MoCoAl₁₀ (R3̄), Pt_Co defect, 1 in 4
functional: DFT-LDA
near-Fermi-level density of states (DOS, window half-width ≈ 0.4 eV): 0.465 states/eV per atom

Hf₄CN₃ (R3̄m), B_N defect (site 1 of 2), 1 in 12
functional: DFT (r2SCAN)
near-Fermi-level density of states (DOS, window half-width ≈ 0.4 eV): 0.229 states/eV per atom

Ta3NbC4 (Cmmm), Pb substituting for Ta (site 2 of 2), 1 in 12
functional: optB88-vdW
near-Fermi-level density of states (DOS, window half-width ≈ 0.4 eV): 0.335 states/eV per atom

HfTaPtSe₆, S_Se defect (next to 1 Hf and 2 Ta) in a sheet, 1 in 18
functional: DFT (r2SCAN)
remark: doubtful
near-Fermi-level density of states (DOS, window half-width ≈ 0.4 eV): 0.345 states/eV per atom